Computed values

With r2SCAN meta-GGA, we obtain for an O atom (neighbours Ga at 1.87 Å (which has 3 O), Ga at 1.88 Å (4 O), Ga at 1.89 Å (4 O); 3.4 Å from the defect) at an O vacancy holding one H (charge 0; as H on metal; the missing O was bonded to 3 Ga; nearest metals Ga at 1.7 Å, Ga at 1.9 Å, Ga at 2.5 Å, Ga at 3.3 Å and Ga at 3.3 Å) in amorphous Ga2O3 (remark: not checked against measurements; a learned potential made the glass; this form is never the stable one in HSE06) an isotropic ¹⁷O hyperfine coupling of -85.0 MHz, a principal ¹⁷O hyperfine value (smallest in size) of -74.0 MHz, a principal ¹⁷O hyperfine value (middle in size) of -74.0 MHz and a principal ¹⁷O hyperfine value (largest in size) of -107 MHz.
Calculations on oxygen interstitial near the heterointerface of an amorphous Al₂O₃ film on amorphous InGaZn₄O₇ (2.5 Å into the amorphous InGaZn4O7 from interface 2, bonded to 3 In at charge 0, bonded to 3 In at charge -2) with HSE06 hybrid DFT (remark: one site in one model; a metastable level; the glass itself may hold the carrier; the defect moves or rebonds away from this site; this method missed its lab check) yield a transition level above valence band of amorphous InGaZn4O7 (0/-1) of 2.26 eV, a transition level below conduction band of amorphous InGaZn4O7 (0/-1) of 0.22 eV, a transition level above valence band of amorphous Al2O3 (0/-1) of 2.43 eV and a transition level below conduction band of amorphous Al2O3 (0/-1) of 3.01 eV.
Calculations on the decomposition of surface-bound CH₂C(O)CCHCHC to surface-bound CHC(O)CCHCHC and hydrogen adatom on Rh(211) with harmonic transition-state theory on RPBE//rev-vdW-DF2 yield a log10 of the forward rate constant in s⁻¹ (200 °C) of 4.4, a log10 of the forward rate constant in s⁻¹ (300 °C) of 5.9, a log10 of the forward rate constant in s⁻¹ (400 °C) of 7.0 and a log10 of the backward rate constant in s⁻¹ (300 °C, per site at unit coverages) of 6.2.
Calculations on the Al–H complex (Al_Hf–Hᵢ) in hafnium zirconate (HfZrO₄) [Pc, no. 7] (polar orthorhombic phase, Hf and Zr in alternate (001) planes, charge 0, C1 symmetry) with RPBE at r2SCAN's lattice yield a bond length H-O (at the defect) of 0.987 Å, a distance H···O (to the nearest acceptor that the defect's H faces) of 1.799 Å and a mean distance from Al to 3 O neighbours (for the defect's Al) of 1.918 Å.